Simulation summary

Hf2GeSiO8 in I-4m2, neutral O interstitial, 48-atom cell; HSE06@PBE; theoretical widest gap near the Fermi level 6.508 eV; theoretical gap between filled and empty levels 6.508 eV